{"formula": "Ga4AlAsSb4(010) surface", "sg": "Cm, No. 8", "case": "6.4 Å film", "xc": "HSE", "ionisation energy [eV]": 5.11}
{"formula": "As5P", "sg": "Aem2, No. 39", "case": "ultrathin sheet, 2 layers", "xc": "HSEsol", "remark": "doubtful", "ionisation energy [eV]": 4.56}
{"formula": "GeP", "sg": "R3m", "case": "sheet, 3 layers", "xc": "BEEF-vdW", "remark": "doubtful", "ionisation energy [eV]": 5.26}
{"formula": "InGaNAs(110) surface", "sg": "Pmc21, No. 26", "case": "16.4 Å film", "xc": "r2SCAN+D4", "ionisation energy [eV]": 5.28}
{"formula": "BaScAuTe3", "sg": "P21/m", "case": "(001) surface, 9.6 Å film", "xc": "HSE", "ionisation energy [eV]": 5.15}
{"formula": "orthorhombic CsMnO4", "sg": "Pnma", "case": "(001) surface, 4.0 Å film", "xc": "SG4", "ionisation energy [eV]": 6.98}
{"formula": "tin platinum oxide (SnPt2O6)", "case": "neutral O vacancy (next to 3 Pt) in a sheet, 27-atom cell", "xc": "HSE", "remark": "doubtful", "ionisation energy [eV]": 8.09}
{"formula": "magnesium cadmium telluride (MgCd2Te3)", "sg": "Cmc21, No. 36", "case": "(110) surface, 9.0 Å film", "xc": "r²SCAN", "ionisation energy [eV]": 5.85}
{"formula": "ordered Rb0.5Li0.5Cl(100) surface", "sg": "P4/nmm, No. 129", "case": "9.4 Å film", "xc": "r2SCAN+rVV10", "ionisation energy [eV]": 6.75}
{"formula": "rhodium tantalum oxide (RhTaO4)", "sg": "P2/c, No. 13", "case": "(001) surface, 5.1 Å film", "xc": "HSE", "ionisation energy [eV]": 6.74}
{"formula": "Ag2HgGeS3Te(010) surface", "sg": "Cm, No. 8", "case": "12.0 Å film", "xc": "mBEEF", "ionisation energy [eV]": 6.08}
{"formula": "ordered CdSe0.5Te0.5(010) surface", "sg": "Cm, No. 8", "case": "11.1 Å film", "xc": "HISS", "ionisation energy [eV]": 6.21}